We ran DFT-r2SCAN on the (100) face of IrPtSi2 (iridium platinum silicide) (space group Pmn21, orthorhombic) (7.1 Å thin film) and found that its surface formation energy is 2.06 J/m^2. When Pb substituting for Ga (site 2 of 2) in InGa2Al3N6 (space group P1) (1 in 4) is calculated with LAK (remark: doubtful: it includes the strain energy of another functional's geometry), the substitution energy E_sub is 5.08 eV. When 1T-HfS2 (space group P-3m1) is calculated with DFT (LDA), the electron effective mass m* is 0.52 m_0. When Zn substituting for Al in GaAlB4N6 (space group Cm) (1 in 6) is calculated with DFT-r2SCAN (remark: doubtful: the moment doesn't fit the electron count, so bands are partly filled on this k-mesh), the total spin magnetic moment of the cell is 0.709 μ_B and the highest spin moment of any atom is 0.095 μ_B. We ran PW91 on the (110) surface of zinc-blende CdS (space group F-43m) (10.3 Å film) and found that its EA is 4.34 eV. In the lab, CdS (P63mc) shows an electron affinity of 4.5 eV (approximate value). When GaVC2 (gallium vanadium carbide) (space group P3m1, trigonal) is calculated with PET-OMAD-S (machine-learned potential), the C44 is 35.40 GPa. When a neutral Zr vacancy in Hf2ZrC2N (space group P3m1) (under +2.4% of biaxial strain in the (0001) plane, 24-atom cell, from the pure elements) is calculated with DFT-PBE, the ΔEf is 6.52 eV. We ran DFT-HSE06 on a two-dimensional (2D) nanosheet of SnBiSbTe4 and found that its computed E_gap is 0.88 eV.